harmonic transition-state theory on r²SCAN+rVV10//rev-vdW-DF2 run on bond scission of adsorbed HCO that gives CH* and O* on rhodium (100) (remark: the same calculation in rev-vdW-DF2 missed its lab check on barriers) finished: log10 of the forward rate constant in s⁻¹ (200 °C) = 1.7, log10 of the forward rate constant in s⁻¹ (300 °C) = 3.7, log10 of the forward rate constant in s⁻¹ (400 °C) = 5.1, log10 of the backward rate constant in s⁻¹ (300 °C, per site at unit coverages) = -0.1
harmonic transition-state theory on r²SCAN+rVV10//rev-vdW-DF2 run on SiF4(ads) → SiF3(ads) + F(ads) on C54-TiSi2(131) (Si/Ti termination, a < b < c) (remark: the same calculation in rev-vdW-DF2 missed its lab check on barriers; DFT didn't follow the whole path) finished: log10 of the forward rate constant in s⁻¹ (200 °C) = 10.2, log10 of the forward rate constant in s⁻¹ (300 °C) = 10.6, log10 of the forward rate constant in s⁻¹ (400 °C) = 10.8, log10 of the backward rate constant in s⁻¹ (300 °C, per site at unit coverages) = -1.6, log10 of the reaction probability per collision from the gas (300 °C) = -0.1